Simulation summary

| crystal | case | theory | remark | result |
|---|---|---|---|---|
| bare Cu(111) | reaction Ru(chd)(CO)3 → Ru(chd)(CO)2* + CO* (Ru(chd)(CO)3 = tricarbonyl(1,3-cyclohexadiene)ruthenium) at a full inhibitor layer of acetic acid (bound by AcOH → C2H3O2* + ½ H2; 6.7 per nm²), less one molecule per cell,, 1.48 nm² cell | r2SCAN+rVV10 | an unconfirmed saddle | Ru–C distance between the reacting atoms in the transition state 2.72 Å; C–Cu distance between the reacting atoms in the transition state 3.86 Å |
| bare Ru(10-10) | reaction Ru(EtCp)2 → Ru(EtCp)* + EtCp* (Ru(EtCp)2 = bis(ethylcyclopentadienyl)ruthenium), 0.92 nm² cell | rev-vdW-DF2//r2SCAN+rVV10 | r2SCAN+rVV10 missed its lab check on barriers; a higher saddle may lie on the way; crowded by its periodic images; its electronic state is in doubt; r2SCAN+rVV10's magnetism here may be an artefact; the saddle may be that of another motion | transition-state energy referenced to the reactants at infinite separation -2.75 eV |
| a-Al2O3 with 7.2 F/nm² | reaction [C6H6N]H* + Ru(EtCp)2 → [C6H6N]Ru(EtCp)* + EtCpH (Ru(EtCp)2 = bis(ethylcyclopentadienyl)ruthenium) at a full inhibitor layer of aniline (bound by aniline → aniline*; 0.9 per nm²), 1.11 nm² supercell | optB88-vdW//r2SCAN+rVV10 | not checked against measurements; one patch of a glass that a learned potential made; the slab has a lower form | reaction energy from the separated reactants to the adsorbed products 0.23 eV |
| bare TiN(100) slab | bis(ethylcyclopentadienyl)ruthenium adsorbed on a full inhibitor layer of iodoethane (bound by EtI → C2H5* + I*; 1.7 per nm²), less one molecule per cell,, 1.78 nm² supercell | rev-vdW-DF2//r2SCAN+rVV10 | not checked against measurements | non-dissociative adsorption energy (negative if bound) -1.34 eV |
| Mo(110) with a (2×1) overlayer of 0.5 ML O in threefold hollow sites | reaction Ru(tmm)(CO)3 → Ru(tmm)(CO)2* + CO* (Ru(tmm)(CO)3 = tricarbonyl(trimethylenemethane)ruthenium) at a full inhibitor layer of butanethiol (bound by BuSH → C4H9S* + ½ H2; 5.0 per nm²), 1.82 nm² supercell | optB88-vdW//r2SCAN+rVV10 | not checked against measurements | reaction energy from the separated reactants to the adsorbed products 0.89 eV |
| GaN(0001), with OH on three in four of the top Ga atoms and H2O on the rest | reaction MoF6 → MoF5* + F*, 1.05 nm² cell | ωB97M-V//r2SCAN+rVV10 | r2SCAN+rVV10 missed its lab check on barriers; includes a surface proton's move; other bonds change too; the polar slab has an unscreened field; the saddle may be that of another motion; the slab has a lower form | activation barrier relative to the adsorbed state 1.26 eV |
| clean W(110) surface | reaction Mo(cht)(CO)3 → Mo(cht)(CO)2* + CO* (Mo(cht)(CO)3 = tricarbonyl(cycloheptatriene)molybdenum) at a full inhibitor layer of butanal (bound by butanal → C4H7O* + ½ H2; 4.0 per nm²), A = 1.48 nm², P = 10 Pa | transition-state theory on rev-vdW-DF2//r2SCAN+rVV10 | not checked against measurements; from a constrained structure, not a true saddle; the inhibitors move aside, over an unknown barrier; with estimated vibrations | Arrhenius activation energy referenced to the adsorbed state at 250 °C 1.76 eV; log10[k(250 °C)/s⁻¹] for the adsorbed precursor state reacting -7.3; log10(k_rev/s⁻¹) at 250 °C -1.5; log10(r_fwd / s⁻¹) per site at 250 °C, reverse reaction neglected -17.9 |
| wz-CoO(0001) with 5.7 bridging OH nm⁻², as a model of the native oxide on cobalt | reaction O-[C3H9Si]* + HfCl4 → O-HfCl3* + [C3H9Si]Cl at a full inhibitor layer of (dimethylamino)trimethylsilane (bound by SiMe3(NMe2) + H* → SiC3H9* + C2H7N; 2.8 per nm²), 1.40 nm² supercell | rev-vdW-DF2//r2SCAN+rVV10 | not checked against measurements; this method nearly closes the oxide's gap | transition-state energy referenced to the reactants at infinite separation 1.01 eV; activation barrier relative to the adsorbed state 1.30 eV |
| a-HfO2 with 6.7 F/nm² | reaction Ru(tmm)(CO)3 → Ru(tmm)(CO)2* + CO (Ru(tmm)(CO)3 = tricarbonyl(trimethylenemethane)ruthenium) at a full inhibitor layer of aniline (bound by aniline → aniline*; 3.3 per nm²), less one molecule per cell,, A = 1.19 nm², P = 10 Pa | transition-state theory on ωB97M-V//r2SCAN+rVV10 | not checked against measurements; one patch of a glass that a learned potential made; the slab has a lower form; with estimated vibrations | Arrhenius activation energy referenced to the adsorbed state at 250 °C 1.75 eV; log10[k(250 °C)/s⁻¹] for the adsorbed precursor state reacting -4.1; log10(k_rev/s⁻¹) at 250 °C 7.9; lg of the reactive collision probability at the surface at 250 °C -15.5 |
| amorphous TiO2 with 4.1 OH per nm² | HfCl4 adsorbed on a full inhibitor layer of trimethoxy(propyl)silane (bound by Si(nPr)(OMe)3 + H* → SiC5H13O2* + CH4O; 2.0 per nm²), 1.46 nm² cell | transition-state theory on rev-vdW-DF2//r2SCAN+rVV10 | not checked against measurements; it binds more strongly between the inhibitors; one patch of a glass that a learned potential made; with estimated vibrations | log10 of the first-order rate constant for molecular desorption in s⁻¹ at 150 °C 3.3; log10 of the first-order rate constant for molecular desorption in s⁻¹ at 250 °C 6.1; log10 of the first-order rate constant for molecular desorption in s⁻¹ at 350 °C 7.9 |
| pristine C54-TiSi2(001) | reaction Ru(EtCp)(dmpd) → C14H19Ru* + H* (by C-H scission; Ru(EtCp)(dmpd) = (2,4-dimethylpentadienyl)(ethylcyclopentadienyl)ruthenium), A = 1.57 nm², P = 10 Pa | transition-state theory on r2SCAN+rVV10 | this method missed its lab check on sticking probabilities; a higher saddle may lie on the way; the adsorbed molecule has a nearly broken bond; the slab has a lower form; with estimated vibrations | Arrhenius activation energy referenced to the adsorbed state at 250 °C 0.82 eV; log10 of the attempt frequency for reaction from the adsorbed state in s⁻¹ at 250 °C 13.4; log10[k(250 °C)/s⁻¹] for the adsorbed precursor state reacting 5.5 |
| amorphous WO3 with 4.1 OH per nm² (a model of tungsten's native oxide), carrying the product of MoO2(acac)2 → MoO2(acac)* + acac* | reaction MoO2(acac)* + H2 → MoHO2* + Hacac, A = 1.46 nm², P = 10 Pa | transition-state theory on r2SCAN+rVV10 | not checked against measurements; one patch of a glass that a learned potential made; the precursor's own reaction is doubtful | Arrhenius activation energy referenced to the adsorbed state at 250 °C 1.11 eV; log10 of the attempt frequency for reaction from the adsorbed state in s⁻¹ at 250 °C 10.2; log10[k(250 °C)/s⁻¹] for the adsorbed precursor state reacting -0.5; log10(k_rev/s⁻¹) at 250 °C 12.3; lg of the reactive collision probability at the surface at 250 °C -13.4 |